Simulation summary

Ag; r2SCAN + Boltzmann transport; carrier mean free path of the electrons at 295 K, as the ρλ product over the electron-phonon resistivity: 49.2 nm; current-weighted electron mean free path at 295 K: 50.7 nm
interstitial O in amorphous In-Ga oxide (In:Ga = 1:1), at a site where it rests at charge 0 as a peroxide ion, with O bonded to Ga at 1.97 Å, In at 2.23 Å, In at 2.53 Å, and O bonded to Ga at 1.85 Å, In at 2.34 Å; DD-PBE0 (remark: a learned potential made the glass; not checked against measurements, and a related check on crystals missed; a single hole may be bound too weakly; one site in one model); correlation energy U: -1.40 eV
solid Ga(C9H11F6N2O)(Me)2 (C9H11F6N2O has SMILES CN(C)CCN=C(C=C([O-])C(F)(F)F)C(F)(F)F), molecular lattice, sp. gr. P21/c, primitive-cell Z = 4, hypothetical packing borrowed from the In congener, ordered version of a disordered structure; rev-vdW-DF2 (remark: this method missed its lab check on differences between like compounds; probably too high, as the crystal has no thermal expansion or disorder); Δ_subS at 298 K and 1 bar: 231 J/(mol K)
3C-SiC (F-43m, cubic), point defect Zr_Si, neutral charge state, defect density 1×10²⁰ cm⁻³; PBEsol (partly with r2SCAN force constants) + T-matrix and Boltzmann transport (remark: the same calculation in r2SCAN missed its lab check; from a small supercell, whose images affect the defect strongly); mean phonon scattering rate at 2 THz due solely to defect-induced IFC changes: 0.31 ns⁻¹; mean phonon scattering rate at 3 THz due solely to defect-induced IFC changes: 1.8 ns⁻¹; mean phonon scattering rate at 4 THz due solely to defect-induced IFC changes: 7.4 ns⁻¹; mean phonon scattering rate at 6 THz due solely to defect-induced IFC changes: 100 ns⁻¹; mean phonon scattering rate at 8 THz due solely to defect-induced IFC changes: 120 ns⁻¹; mean phonon scattering rate at 12 THz due solely to defect-induced IFC changes: 27 ns⁻¹
the reaction RhCl(CO)2* → Rh(CO)2* + Cl* on Rh(111) precovered with 11.9 H per nm², 1.01 nm² cell; harmonic transition-state theory on RPBE//rev-vdW-DF2 (remark: may be too fast, as any rise to the separated fragments isn't counted); log10(k_f/s⁻¹) at 200 °C: 11.3; log10(k_f/s⁻¹) at 300 °C: 11.6; log10(k_f/s⁻¹) at 400 °C: 11.9; log10 of the reactive uptake coefficient at 300 °C, excluding site blocking by the layer: 0.0
fluorite-type NbH2; rev-vdW-DF2; shortest H-H interatomic distance: 2.274 angstrom; shortest H-Nb interatomic distance: 1.969 angstrom; shortest Nb-Nb interatomic distance: 3.216 angstrom
monoclinic HfO2 (P21/c), Sn on Hf's site, charge -1, spin 1/2, about C1 symmetry, nucleus: O with 3 Hf at 2.11 to 2.20 Å and 1 Sn at 2.37 Å, 2.37 Å from the atom with the most spin; r2SCAN on HSE06 geometries (remark: this charge is never the stable one); ¹⁷O quadrupolar coupling constant C_Q: -0.85 MHz; Voronoi spin population of the atom: 0.060 electrons
methylated amorphous SiO2 as a model for SiOCH, with 2.8 Si–CH3 nm⁻² and 1.4 OH nm⁻², reaction O-[C3H9Si]* + RuCpEt(CO)2 → O-Ru(C5H5)(CO)2* + [C3H9Si]Et (RuCpEt(CO)2 = dicarbonyl(cyclopentadienyl)(ethyl)ruthenium) at a full inhibitor layer of (dimethylamino)trimethylsilane (bound by SiMe3(NMe2) + H* → SiC3H9* + C2H7N; 0.7 per nm²), surface cell area 1.45 nm²; r2SCAN+rVV10 (remark: not checked against measurements; a higher saddle may lie on the way; a spectator ligand has slipped on or left its metal; one patch of a glass that a learned potential made; the slab may have a lower form); ΔE‡ relative to the separated reactants: 3.03 eV; activation energy from the adsorbed state: 3.65 eV
free pair of neutral gallium and cesium atoms, lowest electronic state found, classical scattering, repulsive part of the potential, vs. center-of-mass energy; scalar-relativistic PBE0 (remark: not checked against measurements); momentum-transport cross section for collisions at 100 eV: 4.94 Å²; momentum-transport cross section for collisions at 300 eV: 3.01 Å²; momentum-transport cross section for collisions at 1000 eV: 1.67 Å²; momentum-transport cross section for collisions at 3000 eV: 0.877 Å²
Cu (Fm-3m), in tension along [210], other stresses relaxed; r2SCAN meta-GGA; E_strain at tensile strain ε = 1%: 0.5 meV atom⁻¹; E_strain at tensile strain ε = 2.5%: 2.6 meV atom⁻¹; E_strain at tensile strain ε = 5%: 9.8 meV atom⁻¹; E_strain at tensile strain ε = 6.2%: 14.6 meV atom⁻¹; E_strain at tensile strain ε = 7.5%: 19.6 meV atom⁻¹; E_strain at tensile strain ε = 8.8%: 24.6 meV atom⁻¹
Ru(0001)-(2×2) with 0.25 ML of O in hcp sites, O atom (bonded to C, and to Ru of the surface) of intact adsorbed CO2, surface coverage 0.99 nm⁻²; r2SCAN ΔSCF on r2SCAN+rVV10 geometries; oxygen 1s electron binding energy below the Fermi level after calibration against a single experimental peak: 534.37 eV
B-doped anatase TiO2 with 2 B substituting for Ti and 1 oxygen vacancy per 16 formula units, lowest-energy configuration found, relaxed to zero stress, space group P-1, parent anatase axes with a ≤ b; DFT-LDA (remark: not checked against measurements); lattice parameter along the a axis: 3.732 angstrom; unit-cell dimension b: 3.763 angstrom; cell length c: 9.555 angstrom; unit-cell volume per formula unit (V/Z): 33.54 Å^3; largest cell-angle deviation Δθ_max from 90°: 0.9 °
clean RuAl(110), C atom (bonded to 3 H and N; one of 6 alike) of intact adsorbed Al(NMe2)3, surface coverage 1.00 nm⁻²; r2SCAN ΔSCF on r2SCAN+rVV10 geometries (remark: not checked against measurements); core-level C 1s binding-energy shift (relative to C bonded to 3 H and N in gaseous Al(NMe2)3, after adding the adsorbate-free surface's work function): -0.83 eV; initial-state part of the C 1s shift (relative to C bonded to 3 H and N in gaseous Al(NMe2)3, after adding the adsorbate-free surface's work function): 1.35 eV; final-state (screening) part of the C 1s shift (relative to C bonded to 3 H and N in gaseous Al(NMe2)3, after adding the adsorbate-free surface's work function): -2.18 eV
tetragonal (P42/nmc) ZrO2 with Sc on 3.12% of the cation sites and Ta on 3.12% of the cation sites, stress-free, one quasi-random Zr30ScTaO64 cell; DFT (PBEsol) (remark: the same calculation in r2SCAN+rVV10 missed its lab check); energy above the polar orthorhombic phase (Pca2_1): 28.9 meV per formula unit
amorphous In-Zn-O with In:Zn = 1:1, Zn atom (bonded to 4 O; 3.04 Å from the defect) at an O vacancy holding two H (charge 0; as two H on metals; the missing O was bonded to 4 In; nearest metals In at 2.1 Å, In at 2.2 Å, In at 2.2 Å, In at 2.3 Å and Zn at 3.5 Å); r2SCAN meta-GGA (remark: not checked against measurements; a learned potential made the glass; with the core hole its sign may differ); initial-state zinc 1s core-electron binding energy minus its mean value in the film without defects: 0.15 eV; ΔE_B(Zn 1s, initial state) with respect to the same site in the defect-free cell: 0.09 eV
formation of adsorbed atomic Al and adsorbed N(CH3)2 from Al(N(CH3)2)* on W(110); RPBE//rev-vdW-DF2 (remark: this method puts whole depositions too far uphill); reaction energy with each species adsorbed separately: -0.03 eV
free pair of neutral potassium and rhodium atoms, unrestricted formalism, lowest electronic state obtained; scalar-relativistic r2SCAN; excess of α over β electrons at an interatomic distance of 0.25 Å: 2; excess of α over β electrons at an interatomic distance of 0.3 Å: 2; excess of α over β electrons at an interatomic distance of 0.35 Å: 4; excess of α over β electrons at an interatomic distance of 0.4 Å: 2; excess of α over β electrons at an interatomic distance of 0.45 Å: 0.00; excess of α over β electrons at an interatomic distance of 0.5 Å: 0.00
ZnInGaO4 (R3m), Li on Zn's site; r2SCAN meta-GGA (remark: this charge state isn't settled); μ_Li in the PAW sphere at defect charge state q = +2: 0.00 Bohr magnetons
aqueous reaction H3PO4 + Al(OH)2(OAl(OH)2(H2O))(H2O) → P(O)(OH)2(OAl(OH)2(H2O)) + Al(OH)3(H2O), 1 mol dm⁻³ in pure water, undissociated forms, no explicit solvent; ωB97M-V/SMD//B3LYP-D4 (remark: checked against only a few measurements); free energy of reaction ΔG_r (T = 25 °C): -2.0 kJ mol⁻¹; Δ_rE (electronic): -0.4 kJ mol⁻¹
NiAl (Pm-3m, cubic), vacancy-assisted cobalt migration, Al-site substitutional–vacancy pair, vacancy also on the Al site; RPBE on r2SCAN geometries (remark: not checked against measurements; an upper bound; activation energies built on it missed their lab check); 3D migration barrier: 1.75 eV; energy of the highest solute–vacancy exchange transition state above the lowest-energy solute–vacancy pair: 0.93 eV
GaP, point defect P_i, charge 0, spin 1/2, about Cs symmetry, nucleus: P with 4 Ga at 2.32 to 2.36 Å, 3.79 Å from the atom with the most spin, mean of 2 alike; DD-PBE0 on HSE06 geometries; Voronoi spin population of the atom: 0.016 electrons
porous organosilicate glass (SiCOH) with two methyl groups to three Si (modelled as Si27C18O45H54), reaction Si-O + HBr → Si-Br + H-O of one molecule with one Si-O bond, at one 1.62 Å bond picked as typical, with the attacked Si bonded to 3 O and 1 C, and the leaving O to 2 Si at an angle of 141° to the bond, with the molecule beside it, before it reacts; r2SCAN+rVV10 (remark: the glass is a bond-switching model); Bader charge on the attacked Si atom: 3.15 e; Bader charge of the leaving oxygen: -1.63 e; QTAIM charge of the molecule's Br atom: -0.23 e; Bader charge of the transferred hydrogen: 0.22 e
Ge, point defect Ca_Ge, q = -2, off-site relaxation to a geometry resembling Ca_i + neighboring vacancy; DFT (PBEsol) (remark: its small supercell probably lowers the symmetry; from a small supercell, whose images affect the defect strongly); interatomic distance from Ca to each of its 3 nearest Ge among the neighbours of Ca and of its original site: 2.84 angstrom; d(Ca–Ge) for the 4th closest Ge atom among the neighbours of Ca and of its initial site: 2.91 angstrom; Ca–Ge distance (5th to 7th nearest Ge among the neighbors of Ca and of its initial site): 3.20 angstrom
the gas-phase dissociation RuOCl⁺ → RuO⁺ + Cl; ωB97M-V//ωB97X-D3(BJ) (remark: not checked against measurements; a ground state's spin is unsure); fragmentation energy at 0 K: 2.96 eV